Computed values

With CHGNet 0.3.0 (machine-learned potential), we obtain for Rb2PtS2 (Immm) (-1.2% uniaxial strain along [100]) a total energy per atom referenced to zero strain of 0.779 meV/atom and a tension-positive uniaxial stress of -0.755 GPa.

Calculations on an ultrathin sheet of W₃Se₅S (+0.5% equibiaxial in-plane strain) with PET-OMat-S (machine-learned potential) yield a total energy per atom referenced to zero strain of 0.694 meV/atom and an average in-plane stress σ2D (+ tensile, − compressive) of 0.702 N/m.

With PET-OMat-S (machine-learned potential), we obtain for CrMoN₂ (P3m1, trigonal) (under biaxial strain of -1.5% in the (0001) plane, other dimensions fixed) a total energy per atom referenced to zero strain of 9.273 meV/atom and a mean in-plane stress σ∥ (positive = tensile) of -11.40 GPa.

With GGA-PBEsol, we obtain for In2AlP2Sb (Imm2) (-3% biaxial strain in the (001) plane) a total energy per atom referenced to zero strain of 14.44 meV/atom and a mean in-plane stress σ∥ (positive = tensile) of -2.889 GPa.